Simulation summary

ωB97M-V/C-PCM//B3LYP-D4 gives H3O⁺-mediated Si–O bond hydrolysis in Si(OSiH3)2(OH)–OSiH3 (SiO2 cluster model) in aqueous solution (plus 3 explicit H2O, etchant conc. 1 M, proceeding associatively) (remark: this method missed its lab check; a structure keeps a stray imaginary mode; probably too high, as the hydronium must stay beside the bond) a ΔG(IM2) relative to isolated reactants (adduct, T = 25 °C) of 83.8 kJ mol⁻¹.